MgIn2O4 in Imma by r²SCAN, of the electrons alone, at long wavelengths => birefringence 0.031, refractive index 1.997